We ran r²SCAN on Si: the Si(001) surface with 3 O and 1 H added, structure ead46a and found that its E − E_initial is -0.37 eV.